First-principles data

SrPbRu2O6 (space group I-42m), +1% biaxial strain in the (110) plane, other dimensions held by MACE-MPA-0 (machine-learned potential) => E_strain 2.841 meV/atom, average in-plane normal stress (+ tensile, − compressive) 3.497 GPa
zinc-blende ZnS (space group F-43m), -0.75% uniaxial strain along [111] by Stillinger-Weber (force field) => E_strain 0.233 meV/atom, σ (uniaxial, tension positive) -0.409 GPa
tetragonal SSeSn3Te (space group I4mm), -1% biaxial strain in the (100) plane by CHGNet 0.3.0 (machine-learned potential) => E_strain 0.257 meV/atom, average in-plane normal stress (+ tensile, − compressive) -0.127 GPa
monoclinic Al2LaO12Y5 (space group Cm), +1.12% shear strain between [001] and [010] by r²SCAN => E_strain 0.324 meV/atom, τ 0.655 GPa
InGaPSb (space group Pm), -1.5% uniaxial strain along [100] by PET-OMAD-S (machine-learned potential) => E_strain 0.854 meV/atom, σ (uniaxial, tension positive) -0.672 GPa
trigonal AlBN2 (space group P3m1), -3.6% biaxial strain in the (0001) plane by SevenNet-l3i5 (machine-learned potential) => E_strain 38.47 meV/atom, average in-plane normal stress (+ tensile, − compressive) -21.75 GPa
rutile-type O2Si, +0.75% shear strain between [110] and [001] by non-SCC DFTB (tight binding) => E_strain 0.370 meV/atom, τ 2.114 GPa
orthorhombic MoO6W (space group Pmm2), +3.38% shear strain between [010] and [100] by GGA-PBEsol => E_strain 3.449 meV/atom, τ 2.341 GPa
In2PAs (space group Pmm2), +3% biaxial strain in the (001) plane by GGA-PBEsol => E_strain 10.81 meV/atom, average in-plane normal stress (+ tensile, − compressive) 2.139 GPa
HfTiO4 (space group P21/m), +1.2% uniaxial strain along [010] by GGA-PBEsol => E_strain 0.795 meV/atom, σ (uniaxial, tension positive) 2.268 GPa
rhombohedral C8Si7Sn (space group R3m), +2% uniaxial strain along [11-20] by GGA-PBE => E_strain 5.423 meV/atom, σ (uniaxial, tension positive) 7.655 GPa
Mo2O8Zr, isolated sheet, +1% biaxial strain in its plane by CHGNet 0.3.0+D3(BJ) (machine-learned potential) => E_strain 0.911 meV/atom, average in-plane stress (tensile positive) 0.543 N/m
rhombohedral AlCuSSe (space group R3m), -1.5% biaxial strain in the (11-20) plane by GGA-PBE => E_strain 2.206 meV/atom, average in-plane normal stress (+ tensile, − compressive) -1.187 GPa
trigonal Ge5SiSn2 (space group P3m1), +1.2% shear strain between [0001] and [11-20] by MACE-MPA-0 (machine-learned potential) => E_strain 0.308 meV/atom, τ 0.319 GPa
monoclinic HfS8Sn2Zr (space group C2/m), +0.5% uniaxial strain along [010] by MACE-MPA-0+D3(BJ) (machine-learned potential) => E_strain 0.141 meV/atom, σ (uniaxial, tension positive) 0.386 GPa
rhombohedral BiKLi6O6 (space group R-3m), +1.5% uniaxial strain along [1-100], other dimensions held by PET-OMAD-S+D3(BJ) (machine-learned potential) => E_strain 1.047 meV/atom, σ (uniaxial, tension positive) 2.159 GPa